Crystal & System & Theory & Result \\
\hline
gaseous Hf(CF3)Cl3 & - & PBE0-D3(BJ) & Hf-C distance (centre to ligand) 2.272 Å; Hf-Cl distance (centre to ligand) 2.295 Å; intrinsic atomic orbital charge on the central Hf 1.25 e; Bader charge on the central Hf 2.39 e \\
the gas-phase reaction HfCpCl3 + Si(CH3)(OSiH3)3 → Hf(CH3)Cl3 + Si(OSiH3)3(cyclo[CHCHCHCHCH]) & second reactant: a molecular model of a methyl; surface modeled: a low-k organosilicate & ωB97X-D3(BJ) & Hf-C distance (new bond in the first product) 2.17 Å; Hf-C Mayer bond order (new bond in the first product) 1.10; Hirshfeld charge on the Hf in the first product 0.68 e; Si-C distance (new bond in the second product) 1.87 Å; Si-C Mayer bond order (new bond in the second product) 0.98; Hirshfeld charge on the Si at the reaction site in the second product 0.56 e \\
gaseous HfMeF2 & name: difluoro(methyl)hafnium & ωB97X-D3(BJ) & Hf-C distance 2.212 Å; Hf-F distance (center to ligand) 1.916 Å; C-Hf-F angle 116 degrees; F-Hf-F angle 125 degrees \\
product complex of the gas-phase reaction Hf(MeCp)2(CH3)2 + Si(OH)2(OSiH3)2 → Hf(OSi(OH)(OSiH3)2)(MeCp)(CH3)2 + MeCpH & singlet; second reactant: a molecular model of a geminal silanol; surface modeled: silica; MeCpH: 1-methylcyclopentadiene & ωB97X-D3(BJ) & Hf-C distance (bond that the reaction breaks) 4.12 Å; Hf-C Mayer bond order (bond that the reaction breaks) 0.03; H-O distance (bond that the reaction breaks) 2.75 Å; H-O Mayer bond order (bond that the reaction breaks) 0.00; Hf-O distance (bond that the reaction forms) 1.96 Å; Hf-O Mayer bond order (bond that the reaction forms) 0.92 \\